First-principles data

formula; case; method; remark; harmonic wavenumber of the lowest mode in the band [1/cm]; ν̃_harm of the band's highest-wavenumber component [1/cm]
a-SiO2 terminated by OH at an areal density of 4.1 nm⁻²; band of the antisymmetric C-H stretch of CH3 bonded to C (4 modes per cell) at the reacting site after the step O-H* + SiMe3(NEt2) → O-SiMe2(NEt2)* + CH4, slab model with a cell area of 1.5 nm²; r2SCAN+rVV10; "such values missed their lab check in r2SCAN+rVV10; one small patch, and a learned potential made the glass; the product may have lower forms"; 3095; 3123